DFT results

PBEsol run on FeTiTe (F-43m) finished: mass per unit volume = 7.85 g cm⁻³, E_compound − E_competing phases = -45 meV/atom